Computed values

Crystal & Space group & Functional & Result \\
\hline
Zr5Mn & C2/m & DFT (r2SCAN) & mean Bader basin volume (Zr) 21.6 Å³; mean Bader basin volume (Mn) 22.1 Å³ \\
monoclinic UPm2Sr3P6 & No. 12 & r2SCAN+rVV10 & mean Bader basin volume (Sr) 19.3 Å³; mean Bader basin volume (Pm) 19.4 Å³; mean Bader basin volume (U) 19.5 Å³; mean Bader basin volume (P) 32.8 Å³ \\
hexagonal RuMg2Ge & No. 194 & DFT (r2SCAN) & mean Bader basin volume (Mg) 6.7 Å³; mean Bader basin volume (Ru) 33.6 Å³; mean Bader basin volume (Ge) 22.9 Å³ \\
monoclinic SnAu6CuBa2 & No. 12 & DFT (r2SCAN) & mean Bader basin volume (Ba) 28.3 Å³; mean Bader basin volume (Cu) 13.5 Å³; mean Bader basin volume (Au) 27.4 Å³; mean Bader basin volume (Sn) 21.6 Å³ \\
monoclinic calcium sulfite & No. 14 & DFT (r2SCAN) & mean Bader basin volume (Ca) 11.9 Å³; mean Bader basin volume (S) 10.7 Å³; mean Bader basin volume (O) 14.3 Å³ \\
monoclinic C16H18O2 & No. 15 & r2SCAN+rVV10 & mean Bader basin volume (C) 10.2 Å³; mean Bader basin volume (H) 6.7 Å³; mean Bader basin volume (O) 13.6 Å³ \\
cubic Al4HfY & No. 216 & DFT (r2SCAN) & mean Bader basin volume (Y) 15.8 Å³; mean Bader basin volume (Hf) 19.4 Å³; mean Bader basin volume (Al) 19.1 Å³ \\
rhombohedral La8P3Se4S & No. 166 & r2SCAN+rVV10 & mean Bader basin volume (La) 22.9 Å³; mean Bader basin volume (P) 31.8 Å³; mean Bader basin volume (Se) 33.4 Å³; mean Bader basin volume (S) 29.0 Å³ \\
La2Pt4Ge3Bi & P-4m2 & DFT (r2SCAN) & mean Bader basin volume (La) 21.6 Å³; mean Bader basin volume (Pt) 23.5 Å³; mean Bader basin volume (Ge) 16.4 Å³; mean Bader basin volume (Bi) 22.4 Å³ \\
rhombohedral BaLi3NaB6O12 & No. 148 & DFT (r2SCAN) & mean Bader basin volume (Na) 8.1 Å³; mean Bader basin volume (Li) 3.1 Å³; mean Bader basin volume (Ba) 25.7 Å³; mean Bader basin volume (B) 1.4 Å³; mean Bader basin volume (O) 15.5 Å³ \\
La8As3P4 & C2/m & r2SCAN+rVV10 & mean Bader basin volume (La) 25.2 Å³; mean Bader basin volume (As) 35.5 Å³; mean Bader basin volume (P) 33.3 Å³ \\
rhombohedral SnLiS2 & No. 166 & DFT (r2SCAN) & mean Bader basin volume (Li) 3.8 Å³; mean Bader basin volume (Sn) 17.4 Å³; mean Bader basin volume (S) 28.3 Å³ \\
monoclinic Pd2NiK3O6 & No. 12 & r2SCAN+U & mean Bader basin volume (K) 16.1 Å³; mean Bader basin volume (Ni) 9.7 Å³; mean Bader basin volume (Pd) 12.4 Å³; mean Bader basin volume (O) 11.8 Å³ \\
BaPd2P4 & I4/mmm & DFT (r2SCAN) & mean Bader basin volume (Ba) 25.8 Å³; mean Bader basin volume (Pd) 19.9 Å³; mean Bader basin volume (P) 18.5 Å³ \\
tetragonal MoZrSi & No. 139 & DFT (r2SCAN) & mean Bader basin volume (Zr) 15.0 Å³; mean Bader basin volume (Mo) 16.0 Å³; mean Bader basin volume (Si) 20.5 Å³ \\
hexagonal Ga3Lu5 & No. 193 & DFT (r2SCAN) & mean Bader basin volume (Lu) 18.9 Å³; mean Bader basin volume (Ga) 31.9 Å³ \\
tetragonal Pt7Ge2Sb & No. 139 & DFT (r2SCAN) & mean Bader basin volume (Pt) 18.4 Å³; mean Bader basin volume (Ge) 10.9 Å³; mean Bader basin volume (Sb) 15.5 Å³ \\
hexagonal Zn2Mg3Ba & No. 191 & DFT (r2SCAN) & mean Bader basin volume (Ba) 29.9 Å³; mean Bader basin volume (Mg) 12.9 Å³; mean Bader basin volume (Zn) 40.8 Å³ \\
monoclinic C16H14INO & No. 4 & r2SCAN+rVV10 & mean Bader basin volume (C) 10.8 Å³; mean Bader basin volume (H) 6.5 Å³; mean Bader basin volume (O) 15.8 Å³; mean Bader basin volume (N) 14.3 Å³; mean Bader basin volume (I) 47.8 Å³ \\
trigonal ReKRbBr6 & No. 163 & r2SCAN+rVV10 & mean Bader basin volume (Rb) 30.0 Å³; mean Bader basin volume (K) 23.0 Å³; mean Bader basin volume (Re) 15.0 Å³; mean Bader basin volume (Br) 39.3 Å³ \\
cubic ordered Hf0.5Zr0.5Nb2 & No. 216 & DFT (r2SCAN) & mean Bader basin volume (Hf) 18.0 Å³; mean Bader basin volume (Zr) 17.0 Å³; mean Bader basin volume (Nb) 21.2 Å³ \\
orthorhombic GaCo2La & No. 51 & DFT (r2SCAN) & mean Bader basin volume (La) 22.9 Å³; mean Bader basin volume (Co) 13.9 Å³; mean Bader basin volume (Ga) 22.6 Å³ \\
BaLa2Zn6 & P6/mmm & DFT (r2SCAN) & mean Bader basin volume (Ba) 26.5 Å³; mean Bader basin volume (La) 24.7 Å³; mean Bader basin volume (Zn) 23.6 Å³ \\
monoclinic PtMnLi3O6 & No. 5 & DFT (r2SCAN) & mean Bader basin volume (Li) 3.0 Å³; mean Bader basin volume (Mn) 6.6 Å³; mean Bader basin volume (Pt) 11.9 Å³; mean Bader basin volume (O) 13.1 Å³ \\
Cs3Pm2HoS6 & C2/m & r2SCAN+rVV10 & mean Bader basin volume (Cs) 35.6 Å³; mean Bader basin volume (Pm) 18.6 Å³; mean Bader basin volume (Ho) 15.6 Å³; mean Bader basin volume (S) 32.7 Å³ \\
monoclinic Sn3In7 & No. 12 & DFT (r2SCAN) & mean Bader basin volume (In) 27.2 Å³; mean Bader basin volume (Sn) 29.9 Å³ \\
monoclinic SrTeSe2 & No. 6 & r2SCAN+rVV10 & mean Bader basin volume (Sr) 19.9 Å³; mean Bader basin volume (Te) 33.1 Å³; mean Bader basin volume (Se) 35.0 Å³ \\
rhombohedral Pd20Sb7 & No. 148 & DFT (r2SCAN) & mean Bader basin volume (Pd) 16.4 Å³; mean Bader basin volume (Sb) 17.1 Å³ \\
matlockite-type SrBrF & P4/nmm & DFT (r2SCAN) & mean Bader basin volume (Sr) 17.4 Å³; mean Bader basin volume (Br) 34.7 Å³; mean Bader basin volume (F) 13.8 Å³ \\
monoclinic PtPd2Y8 & No. 12 & DFT (r2SCAN) & mean Bader basin volume (Y) 21.1 Å³; mean Bader basin volume (Pd) 39.1 Å³; mean Bader basin volume (Pt) 44.5 Å³ \\
trigonal TaTi2S6 & No. 162 & r2SCAN+rVV10 & mean Bader basin volume (Ti) 8.8 Å³; mean Bader basin volume (Ta) 11.8 Å³; mean Bader basin volume (S) 24.1 Å³ \\
SrLa2PtO5 & P4/mbm & DFT (r2SCAN) & mean Bader basin volume (Sr) 18.3 Å³; mean Bader basin volume (La) 17.1 Å³; mean Bader basin volume (Pt) 19.4 Å³; mean Bader basin volume (O) 13.2 Å³ \\